DFT results

am-InGaZnO4, Ga atom (bonded to 4 O at 1.82 to 1.87 Å), defect-free, melt-quenched sample 2 by r2SCAN with semicore states (remark: such values missed their lab check; a learned potential made the glass) => ⁷¹Ga quadrupole coupling C_Q (eQV_zz/h) 28.0 MHz
hydroxylated wurtzite ZnO(10-10), with 3.0 terminal OH, 3.0 bridging OH and 3.0 H2O per nm², band of the antisymmetric O-H stretch of hydrogen-bonded OH2 bonded to Zn (4 modes per cell), 1.3 nm² cell by r2SCAN+rVV10 (remark: such values missed their lab check in r2SCAN+rVV10; rough for a hydrogen-bonded group) => ν_anh (Morse estimate) 2658 cm-1
the second intermediate in the aqueous cleavage of the Si-N bond of Si(OH)3-N(SiH3)2 (a cluster model of silicon nitride) by water (helped by H2SO4), 3 further explicit waters, etchant at 1 mol/L, its parts already together, associative path; at this point: adduct by ωB97M-V/SMD//B3LYP-D4 => Wiberg bond order (WBO) of the silicon–nitrogen bond to the leaving group 0.37, net atomic charge of the silicon centre from intrinsic atomic orbitals 1.85 e, leaving-nitrogen IAO charge -1.10 e
YSi (Cmcm), Y-Si divacancy by r2SCAN (remark: not checked against measurements; a lower path may exist; uses lower magnetic states in which it wasn't relaxed) => a-axis migration volume -2.9 Å3, effective attempt frequency ν* from the Vineyard formula, a direction 570 THz, imaginary mode frequency at the transition state (absolute value), hop along a 4.4 THz
unsupported 6-cation-layer HfO2 (001) slab cleaved from the tetragonal P42/nmc phase, planes indexed in a 3.6 Å × 3.6 Å × 5.2 Å cell, peroxide-type O adatom coverage of 2 per 25 Å² cell on each face by r2SCAN on r2SCAN+rVV10 geometries (remark: not checked against measurements) => E(parent bulk) − E(monoclinic P21/c bulk) 147.5 meV per cation
CH3NHCCH2(a) → CH2CNHCH2(a) + H(a) on the Co(0001) facet by RPBE//rev-vdW-DF2 (remark: not checked against measurements) => reaction energy E_rxn, non-interacting separate adsorbates 0.31 eV
gaseous HfCl3(SMe)⁺, doublet, cation of: trichloro(methanethiolato)hafnium by ωB97X-D3(BJ) => zero-point energy 1.140 eV
In-doped rocksalt GaN with 41.7% of the cation sites substituted, cell and ions relaxed to zero stress, single Ga28In20N48 SQS cell by r2SCAN+rVV10 (remark: not checked against measurements) => lattice parameter a 4.464 Å
amorphous Si3N4 with surface densities of 4.3 NH2 and 4.3 NH per nm², reaction C4H11N* → C4H8 + H2N* + H* at a full inhibitor layer of butylamine (bound by BuNH2 → C4H11N*; 1.7 per nm²), 1.16 nm² supercell by HSE06-D3(BJ)//r2SCAN+rVV10 (remark: r2SCAN+rVV10 missed its lab check on layers' densities and losses; its edge-sharing tetrahedra may be unusually reactive; one patch of a glass that a learned potential made; other bonds change too; the slab has a lower form) => maximum barrier from a local minimum on the reaction path 1.66 eV, desorption energy E_des of the gas-phase product 0.54 eV
L12 YPd3 (Pm-3m), r2SCAN structure by PBEsol => G/A (ballistic) across (001) 0.473 ×10¹⁵ S/m², G/A (ballistic) across (110) 0.517 ×10¹⁵ S/m², G/A (ballistic) across (111) 0.548 ×10¹⁵ S/m²
perovskite-type SrTiO3, (001) film at +0.5% biaxial strain, space group Ima2, pseudocubic axes a ≤ b, single domain at 0 K and fixed strain by r2SCAN+rVV10 with PBEsol's Born charges and ε∞ (remark: this method missed its lab check; a very soft mode makes the permittivity uncertain normal to the film; the cell is polar, so this may be a frozen ferroelectric's response; its symmetry isn't settled; omits the quantum motion that keeps real SrTiO3 non-polar) => lowest principal static dielectric constant 129, intermediate principal value of the static permittivity tensor 426, maximum static dielectric eigenvalue ε_max 468
clean Ru(0001) versus hydroxylated monoclinic ZrO2(-111) with bridging OH at 4.5 per nm², initial uptake of tricarbonyl(trimethylenemethane)ruthenium after the inhibitor acetylacetone (enol) (100 Pa; a full layer wherever it stays), precursor pressure at the surface 10 Pa by transition-state theory on r2SCAN+rVV10 (no better than guessing on published processes) (remark: this method missed its lab check on sticking probabilities; first steps on ideal surfaces, not a film's selectivity; this approach missed its lab check on selectivity; uptake on Ru(0001) is rough; uptake on ZrO2 may be too low) => lg of the substrate-to-substrate uptake rate ratio, Ru(0001) divided by ZrO2, T = 150 °C 32.3, lg of the substrate-to-substrate uptake rate ratio, Ru(0001) divided by ZrO2, T = 250 °C 26.0, lg of the substrate-to-substrate uptake rate ratio, Ru(0001) divided by ZrO2, T = 350 °C 21.8
a-In-Ga-O (cation ratio In:Ga = 1:1), O atom (bonded to 3 In and 1 Ga; 3.62 Å from the defect) at interstitial H (charge -1; as H on metal; nearest metals Ga at 1.5 Å, In at 1.9 Å, In at 3.1 Å, Ga at 3.2 Å and Ga at 3.2 Å) by r2SCAN (remark: not checked against measurements; a learned potential made the glass; usually not the lowest form at this charge; without the cell's charged background, about 0.2 eV higher per unit of positive charge; with the core hole its sign may differ) => O 1s BE shift (initial state only) vs. mean O BE of the defect-free film 0.21 eV, defect-induced initial-state shift in the O 1s binding energy of the same atom -0.24 eV
α-cristobalite SiO2(101) slab with single (Q3) silanols at a coverage of 4.9 nm⁻², C atom (in C4H12NSi; bonded to 3 H and Si; one of 2 alike) of the adsorbed product of the step O-H* + SiMe2(NMe2)2 → O-SiMe2(NMe2)* + HNMe2, coverage 0.61 × 10¹⁴ cm⁻² by PBEsol ΔSCF on r2SCAN+rVV10 geometries (remark: not checked against measurements; the product may have lower forms) => C 1s CLS (ref.: C bonded to 3 H and 1 Si in BDMADMS gas) 0.46 eV
Ru(0001) slab with an ordered (2×2) overlayer of O adatoms in threefold hcp positions (¼ monolayer), O atom (bonded to Mo) of intact adsorbed MoO2Cl2, coverage 0.99 × 10¹⁴ cm⁻² by r2SCAN ΔSCF on r2SCAN+rVV10 geometries (remark: its lab check passed, but had no case like this; at best metastable, as a reacted form is lower) => binding energy Eb of the oxygen 1s level with respect to the Fermi energy after calibration to one experimental line 529.63 eV
a-Al2O3 slab with 7.2 surface OH per nm², bis(tert-butylimido)bis(dimethylamido)molybdenum adsorbed on a full inhibitor layer of (dimethylamino)trimethylsilane (bound by SiMe3(NMe2) + H* → SiC3H9* + C2H7N; 2.7 per nm²), less one molecule per cell,, 1.11 nm² slab cell, gas phase at 10 Pa by transition-state theory on ωB97M-V//r2SCAN+rVV10 (remark: not checked against measurements; crowded by its periodic images; one patch of a glass that a learned potential made; the slab has a lower form; with estimated vibrations) => log10 θeq of the intact molecule at 250 °C, neglecting reactions -4.5
H-covered Si(001)-2×1 with rebonded SB steps, reaction Si3H8(g) + H* → SiH3* + Si2H6(g) (exchange with a surface group; the molecule's Si atom gives one of its own H atoms to the leaving group, and takes the surface's) at a surface Si atom that is rebonded to a step, 4.73 nm² surface cell by transition-state theory on RPBE//r2SCAN+rVV10 (remark: not checked against measurements; a lower path may exist) => log10 of the gas-surface reaction rate in s⁻¹ per free site at a reactant gas pressure of 1 Torr and 400 °C -14.3, log10 of the gas-surface reaction rate in s⁻¹ per free site at a reactant gas pressure of 1 Torr and 600 °C -10.7, log10 of the gas-surface reaction rate in s⁻¹ per free site at a reactant gas pressure of 1 Torr and 800 °C -8.4, log10 of the gas-surface reaction rate in s⁻¹ per free site at a reactant gas pressure of 1 Torr and 1000 °C -6.8
SiO2 on relaxed Si0.5Ge0.5(001), O atom (bonded to 2 Si at 1.59 Å with an angle of 166°; 6.0 Å into the amorphous SiO2 from the interface) in a stack by PBEsol ΔSCF on HSE06 geometries (remark: atoms' shifts narrowly missed their lab check; one small model of the interface; the alloy is an ordered stand-in) => O 1s CLS vs. mean BE inside a-SiO2 -0.03 eV, initial-state O 1s core-level shift with respect to the average line position inside the a-SiO2 -0.21 eV, total minus initial-state O 1s core-level shift (both relative to the mean line inside the amorphous SiO2) 0.18 eV
gaseous InH2(OiPr), name: dihydrido(isopropoxo)indium by binary-encounter-Bethe (BEB) theory on Hartree-Fock orbitals with an ωB97M-V threshold (remark: not checked against measurements) => electron-impact TICS at 10 eV 0.153 Å², electron-impact TICS at 12 eV 0.685 Å², electron-impact TICS at 15 eV 2.04 Å², electron-impact TICS at 20 eV 5.20 Å², electron-impact TICS at 30 eV 9.71 Å², electron-impact TICS at 50 eV 13.7 Å²
SiO2/Si(001) (model 3), O atom (bonded to 2 Si at 1.62 to 1.64 Å with an angle of 132°; 3.9 Å from the defect's centre; 1.7 Å into the Si from the interface) at a regular Si-Si bond with added H (charge -1; 0.5 Å into the Si from the interface) in a stack by HSE06 ΔSCF (remark: atoms' shifts narrowly missed their lab check; one small model of the interface; the passivant doesn't stay bonded at the defect; the named bond stays whole, and another breaks) => defect-induced shift in the O 1s binding energy of the same atom -0.31 eV
bare Cu(100), ordered monolayer of the phosphonic acid C6H7O3P (R-PO(OH)2 → RPO3H* + ½ H2, R = phenyl), 3.94 molecules per nm², 2 per cell by optB88-vdW on rev-vdW-DF2 geometries (remark: this kind of calculation missed its lab check; such changes were mostly too negative; noisy by about 0.05 eV) => work function shift ΔΦ on coating -1.74 eV
single Ir adatom at a B-type step on Ir(111) with 50% Mg in the edge row, at every other site by transition-state theory on RPBE with r2SCAN+rVV10's prefactor (remark: the same calculation in r2SCAN+rVV10 missed its lab check on barriers; the adatom is metastable, as it's lower once it enters or rearranges the surface; the added element's arrangement is assumed) => interlayer mass-transport rate per path, hopping mechanism, downward, at 25 °C 3.7e-06 s⁻¹, interlayer mass-transport rate per path, hopping mechanism, downward, at 100 °C 0.014 s⁻¹, interlayer mass-transport rate per path, hopping mechanism, downward, at 250 °C 170 s⁻¹, interlayer mass-transport rate per path, hopping mechanism, downward, at 400 °C 32000 s⁻¹
CHCHC(a) → CHC(a) + CH(a) on the molybdenum (110) surface by r2SCAN+rVV10//rev-vdW-DF2 (remark: the same calculation in rev-vdW-DF2 missed its lab check) => barrier height from the adsorbed reactant to the transition state 0.37 eV
gas-phase dissociative electron attachment e⁻ + B(vinyl) → B⁻ + C2H3 by r2SCAN-D4//ωB97X-D3(BJ) (remark: not checked against measurements) => thermochemical threshold Eth(0 K) 3.45 eV
bond scission in adsorbed SiBrI yielding SiBr* + I* on the Si/Ti-terminated (131) plane of the C54 polymorph of TiSi2 (Miller indices for a < b < c) by r2SCAN+rVV10//rev-vdW-DF2 (remark: the same calculation in rev-vdW-DF2 missed its lab check; a bond is so stretched that an adsorbate may be little more than its pieces; a lower path, on which other bonds change too, may exist; the barrier may be far too high, as the path may not begin at the reactant's lowest pose; the path may not begin at the reactant's pose) => barrier height from the adsorbed reactant to the transition state 1.33 eV
amorphous indium gallium zinc oxide with an atomic ratio of In:Ga:Zn = 2:1:2, O atom (bonded to 2 In and 2 Ga at 1.95 to 2.31 Å), defect-free, melt-quenched sample 1 by r2SCAN (remark: such values missed their lab check; a learned potential made the glass; the sign means little, as η is near 1) => ¹⁷O quadrupole coupling C_Q (eQV_zz/h) 1.82 MHz, electric-field-gradient (EFG) asymmetry η 0.94
reaction Rh(Cp)* → Rh(cyclo[CCHCHCHCH])* + H* on Rh(211) by harmonic transition-state theory on r2SCAN+rVV10//rev-vdW-DF2 (remark: the same calculation in rev-vdW-DF2 missed its lab check on barriers; the slab's lower magnetic state isn't used) => log10 kf(200 °C) in s⁻¹ 3.8, log10 kf(300 °C) in s⁻¹ 5.5, log10 kf(400 °C) in s⁻¹ 6.7, log10 of the backward rate constant in site⁻¹ s⁻¹ at 300 °C and unit coverages 5.1
wurtzite-structure GaN containing 8.33 at.% calcium and 8.33 at.% hafnium relative to total cations, zero stress, one Ga40Ca4Hf4N48 special quasirandom structure (SQS), single-domain by r2SCAN+rVV10 (remark: not checked against measurements) => elastic tensor component C11 299 GPa, elastic tensor component C12 134 GPa, elastic tensor component C13 110 GPa, elastic tensor component C33 299 GPa, elastic tensor component C44 80 GPa
amorphous indium gallium zinc oxide with an atomic ratio of In:Ga:Zn = 1:3:2, Zn atom (bonded to 5 O; to 6 O without the defect; 2.10 Å from the defect) at an O vacancy holding two H (charge +2; as one H on metal and a hydroxyl; the missing O was bonded to 1 Ga and 3 Zn; nearest metals Ga at 1.7 Å, Zn at 2.1 Å, Zn at 2.2 Å, Zn at 2.7 Å and Ga at 3.0 Å) by HSE06 on r2SCAN geometries (remark: such values missed their lab check; a learned potential made the glass; includes a lasting rearrangement of the glass) => ⁶⁷Zn C_Q 18.0 MHz
otherwise clean Si(001)-2×1 with one Ga atom substituted at the nearest equivalent top-layer site that is not bonded to the site, reaction Cl* + H* → HCl(g) (recombinative desorption) at the two atoms of one dimer (Si-Cl and Si-H), 2.36 nm² surface cell by RPBE//r2SCAN+rVV10 (remark: r2SCAN+rVV10 missed its lab check on barriers; a lower path may exist; no saddle was found) => activation barrier 2.34 eV
Si-Si bond scission (Si cluster model: SiH(SiH3)2-SiH3, etchant: HF + CH3COOH, solvent: water), 3 extra explicit H2O, [preassociated etchant] = 1 M, associative mechanism by ωB97M-V/C-PCM//B3LYP-D4 (remark: this method missed its lab check) => ΔGRC relative to isolated reactants (T = 25 °C) 52.5 kJ/mol, free energy of activation from the separated reactants to the first transition state at 25 °C (Si–F bond formation with 3 hydrogen transfers) 122.0 kJ/mol, Gibbs free energy change for forming the intermediate adduct from the separated reactants at 25 °C 102.1 kJ/mol, ΔG‡ measured from the separated reactants at 25 °C (TS2: Si–Si scission and H transfer) 136.3 kJ/mol, relative free energy of the product complex (PC) at 25 °C, with the sum of the isolated reactants set to zero -37.5 kJ/mol
W/W via interface, bcc (110) on both sides, with 7 N atoms/nm² at the interface, layers listed bottom to top, close-packed directions aligned by r2SCAN (remark: an idealized interface) => average QTAIM (Bader) charge of the interlayer N atoms -1.62 e, minimum N–W separation 2.06 Å